According to MS-PBEl, a neutral sulfur vacancy (VS) in Hf₃SSe₃Te₂ in No. 156 (36-atom simulation cell) has a N(E) within ~0.4 eV of EF of 0.307 states/eV per atom.
According to GGA-PBEsol, bismuth at the platinum position (BiPt) (site 2 of 2) in ZrTa₂Pt₂Se₁₀ in No. 156 (1 out of 6) has a N(E) within ~0.4 eV of EF of 0.366 states/eV per atom.
According to HISS, a neutral S vacancy (site 4 of 6) in Ta3WS6Te2 in P1 (24-atom cell) has a N(E) within ~0.4 eV of EF of 0.356 states/eV per atom.
According to r²SCAN+SOC, iridium at the tin position (IrSn) in A15 Mo₃Sn in No. 223 (1 out of 8) has a N(E) within ~0.4 eV of EF of 0.599 states/eV per atom.
At the GGA-PBEsol level, a neutral vanadium vacancy (Vac_V) in Ta₂VRu₅ in No. 55 (32-atom simulation cell) shows a N(E) within ~0.4 eV of EF of 0.686 states/eV per atom.
According to SOGGA11, ScZr₄Ni₅Sn₅ in No. 160 has a N(E) within ~0.4 eV of EF of 0.548 states/eV per atom.
At the GGA-PBEsol level, IrNi5 in Amm2 shows a N(E) within ~0.4 eV of EF of 1.631 states/eV per atom, a spin polarization around the Fermi energy of -43.82 % and a largest local magnetic moment (spin contribution) of 0.750 Bohr magnetons.
At the GGA-PBEsol level, ordered EuSe₀.₅S₁.₅ in No. 44 shows a N(E) within ~0.4 eV of EF of 1.503 states/eV per atom, a spin polarization around the Fermi energy of 93.85 %, a largest local magnetic moment (spin contribution) of 6.241 Bohr magnetons and an energy of mixing ΔE_mix (reference states: EuSe₂ and EuS₂, both in space group Immm) of -10.16 meV atom⁻¹.
At the r²SCAN level, a neutral tungsten vacancy (Vac_W) (site 1 of 3) in VWN₂ in No. 156 (48-atom simulation cell) shows a N(E) within ~0.4 eV of EF of 0.375 states/eV per atom.
At the r²SCAN level, gallium at the carbon position (GaC) in B₆C in No. 166 (25% Ga doping) (remark: doubtful: the average over energy may be far from the value at the Fermi level itself, and can even change the other way) shows a N(E) within ~0.4 eV of EF of 0.131 states/eV per atom.
According to r²SCAN, a neutral gold vacancy (VAu) in Hf₂ZrIrAu₂Al₃ in No. 38 (36-atom simulation cell) has a N(E) within ~0.4 eV of EF of 0.514 states/eV per atom.
At the GGA-PBEsol level, Cd substituting for Ga in VRh3Ga2 in P4/mmm (1 in 8) shows a N(E) within ~0.4 eV of EF of 0.617 states/eV per atom.